{"compound": "4H-silicon carbide", "system": "Rh(C) center, 4H, C(k) site, q = +1, defect concentration 1×10²⁰ cm⁻³, free-carrier scattering neglected", "method": "PBEsol (partly with r2SCAN force constants) + T-matrix and Boltzmann transport", "remark": "the same calculation in r2SCAN missed its lab check on dopants that give free carriers; from a small supercell, whose images affect the defect strongly", "mean phonon-defect scattering rate from the mass change alone (2 THz) [ns⁻¹]": 1.1, "mean phonon-defect scattering rate from the mass change alone (3 THz) [ns⁻¹]": 8.6, "mean phonon-defect scattering rate from the mass change alone (4 THz) [ns⁻¹]": 59, "mean phonon-defect scattering rate from the mass change alone (6 THz) [ns⁻¹]": 290, "mean phonon-defect scattering rate from the mass change alone (8 THz) [ns⁻¹]": 74, "mean phonon-defect scattering rate from the mass change alone (12 THz) [ns⁻¹]": 76}